First-principles data

With PET-OMat-S (machine-learned potential), we obtain for rhombohedral Li2TaNbO6 (space group R3, No. 146) (+1.5% biaxial strain in the (0001) plane) an E(ε) − E(0) of 3.159 meV/atom and an average in-plane stress (tensile positive) of 2.950 GPa.

With SevenNet-l3i5 (machine-learned potential), we obtain for ReO3-type WO3 (-0.8% uniaxial strain along [001]) an E(ε) − E(0) of 1.724 meV/atom and an axial stress under uniaxial loading (tensile positive) of -4.850 GPa.

Calculations on tetragonal GeSi5 (space group I-4m2, No. 119) (-0.5% biaxial strain in the (110) plane) with GGA-PBE yield an E(ε) − E(0) of 0.549 meV/atom and an average in-plane stress (tensile positive) of -0.813 GPa.

Calculations on Fe5Co2PdNi2 (space group P4/mmm) (+1.5% uniaxial strain along [001]) with EAM (force field) (remark: doubtful: it relaxed to a cell whose proportions differ from the given one's by over 8%) yield an E(ε) − E(0) of 0.287 meV/atom and an axial stress under uniaxial loading (tensile positive) of 0.501 GPa.

With Stillinger-Weber (force field), we obtain for Zn2STe (space group P-4m2) (-3% biaxial strain in the (001) plane, other dimensions held) an E(ε) − E(0) of 33.72 meV/atom and an average in-plane stress (tensile positive) of -8.162 GPa.

Calculations on Mn2PdZn (space group P4/mmm) (+0.5% biaxial strain in the (001) plane) with PET-OMat-S (machine-learned potential) yield an E(ε) − E(0) of 0.226 meV/atom and an average in-plane stress (tensile positive) of 0.508 GPa.

With PET-OMat-S (machine-learned potential), we obtain for orthorhombic TiV2WN4 (space group Pmm2, No. 25) (-0.8% biaxial strain in the (001) plane) an E(ε) − E(0) of 2.929 meV/atom and an average in-plane stress (tensile positive) of -6.390 GPa.

With MACE-MPA-0 (machine-learned potential), we obtain for Li2MnCl4 (space group Fmmm) (+3% biaxial strain in the (001) plane) an E(ε) − E(0) of 6.393 meV/atom and an average in-plane stress (tensile positive) of 1.537 GPa.

With GGA-PBEsol, we obtain for monoclinic Hf2TiVO8 (space group Cm, No. 8) (+3.6% biaxial strain in the (001) plane, other dimensions held) (remark: doubtful) an E(ε) − E(0) of 28.94 meV/atom.

Calculations on Hf3ZrO8 (space group Amm2) (-1.6% uniaxial strain along [100]) with GGA-PBEsol yield an E(ε) − E(0) of 2.212 meV/atom and an axial stress under uniaxial loading (tensile positive) of -3.985 GPa.

Calculations on monoclinic Sn5O6 (space group P2_1/c, No. 14) (+1% uniaxial strain along [001]) with PBE+D3(BJ) yield an E(ε) − E(0) of 0.320 meV/atom and an axial stress under uniaxial loading (tensile positive) of 0.679 GPa.

Calculations on monoclinic Ni4Si3Ge (space group Pm, No. 6) (+2% uniaxial strain along [100]) with GGA-PBEsol yield an E(ε) − E(0) of 2.707 meV/atom and an axial stress under uniaxial loading (tensile positive) of 3.308 GPa.

Calculations on tetragonal Mg4Ir10CoNiB4 (space group P4/m, No. 83) (-3.6% biaxial strain in the (001) plane, other dimensions held) with MACE-MPA-0 (machine-learned potential) yield an E(ε) − E(0) of 58.29 meV/atom and an average in-plane stress (tensile positive) of -22.83 GPa.

With PET-MAD-S 1.6 (machine-learned potential), we obtain for hexagonal MgS (space group P6_3mc, No. 186) (+3% biaxial strain in the (0001) plane) an E(ε) − E(0) of 13.08 meV/atom and an average in-plane stress (tensile positive) of 3.000 GPa.

With PET-OMat-S (machine-learned potential), we obtain for monoclinic NiFe (space group C2/m, No. 12) (-1.5% uniaxial strain along [010]) an E(ε) − E(0) of 1.914 meV/atom and an axial stress under uniaxial loading (tensile positive) of -3.797 GPa.

Calculations on Mg2Cd2S3Se (space group Cmmm) (+2% biaxial strain in the (010) plane) with PBEsol+D3(BJ) yield an E(ε) − E(0) of 8.404 meV/atom and an average in-plane stress (tensile positive) of 3.373 GPa.

With MACE-MPA-0 (machine-learned potential), we obtain for tetragonal Pb2SSe (space group P4/mmm, No. 123) (+1% uniaxial strain along [001]) an E(ε) − E(0) of 0.874 meV/atom and an axial stress under uniaxial loading (tensile positive) of 0.946 GPa.

Calculations on wurtzite ZnO (space group P6_3mc, No. 186) (+2% uniaxial strain along [11-20]) with PET-MAD-S 1.6 (machine-learned potential) yield an E(ε) − E(0) of 1.568 meV/atom and an axial stress under uniaxial loading (tensile positive) of 2.217 GPa.

With PBE+D3(BJ), we obtain for cubic Cu4OS (space group P-43m, No. 215) (+2% uniaxial strain along [111]) an E(ε) − E(0) of -0.128 meV/atom and an axial stress under uniaxial loading (tensile positive) of -0.166 GPa.

Calculations on rhombohedral Na2TiMoO6 (space group R3, No. 146) (-1.5% biaxial strain in the (0001) plane) with DFT-LDA yield an E(ε) − E(0) of 4.636 meV/atom and an average in-plane stress (tensile positive) of -4.636 GPa.

Calculations on trigonal MoSTe (space group P3m1, No. 156) (-2% biaxial strain in the (0001) plane) with rVV10 yield an E(ε) − E(0) of 10.39 meV/atom and an average in-plane stress (tensile positive) of -3.924 GPa.

With MACE-MPA-0 (machine-learned potential), we obtain for monoclinic Ru2GeSi (space group P2_1, No. 4) (+4.5% uniaxial strain along [100], other dimensions held) an E(ε) − E(0) of 18.54 meV/atom and an axial stress under uniaxial loading (tensile positive) of 8.884 GPa.

Calculations on BaSrHf2O6 (space group Pmm2) (+3% biaxial strain in the (100) plane, other dimensions held) with r2SCAN meta-GGA yield an E(ε) − E(0) of 30.68 meV/atom and an average in-plane stress (tensile positive) of 10.20 GPa.

Calculations on cubic NaAg3I4 (space group P-43m, No. 215) (+0.75% biaxial strain in the (001) plane) with PET-MAD-S 1.6 (machine-learned potential) yield an E(ε) − E(0) of 0.140 meV/atom and an average in-plane stress (tensile positive) of 0.068 GPa.

With GGA-PBEsol, we obtain for tetragonal Li4BaN2 (space group I4_1/amd, No. 141) (-0.5% biaxial strain in the (110) plane) an E(ε) − E(0) of 0.282 meV/atom and an average in-plane stress (tensile positive) of -0.440 GPa.

Calculations on trigonal Zn4S3Se (space group P3m1, No. 156) (+1% biaxial strain in the (11-20) plane) with GGA-PBEsol yield an E(ε) − E(0) of 1.546 meV/atom and an average in-plane stress (tensile positive) of 1.349 GPa.

Calculations on Cs2Sn2Br3I3 (space group Pmmm) (-0.75% biaxial strain in the (001) plane) with MACE-MPA-0+D3(BJ) (machine-learned potential) yield an E(ε) − E(0) of 0.813 meV/atom and an average in-plane stress (tensile positive) of -0.409 GPa.

Calculations on rhombohedral Cd2Zn3S3Se2 (space group R3m, No. 160) (-1.5% uniaxial strain along [0001]) with Stillinger-Weber (force field) yield an E(ε) − E(0) of 1.803 meV/atom and an axial stress under uniaxial loading (tensile positive) of -1.675 GPa.

Calculations on tetragonal RbCuTe (space group P4/nmm, No. 129) (+0.5% biaxial strain in the (001) plane) with GGA-PBE yield an E(ε) − E(0) of 0.162 meV/atom and an average in-plane stress (tensile positive) of 0.204 GPa.

Calculations on tetragonal SrCu2O2 (space group I4_1/amd, No. 141) (+1% biaxial strain in the (110) plane) with GGA-PBE yield an E(ε) − E(0) of 1.123 meV/atom and an average in-plane stress (tensile positive) of 1.274 GPa.

With MACE-MPA-0 (machine-learned potential), we obtain for BaSrRu2O6 (space group Amm2) (-2.4% biaxial strain in the (001) plane) an E(ε) − E(0) of 12.35 meV/atom and an average in-plane stress (tensile positive) of -6.323 GPa.

With PET-OMat-S+D3(BJ) (machine-learned potential), we obtain for cubic KSrHfBiO6 (space group F-43m, No. 216) (+0.75% biaxial strain in the (111) plane) an E(ε) − E(0) of 1.276 meV/atom and an average in-plane stress (tensile positive) of 1.872 GPa.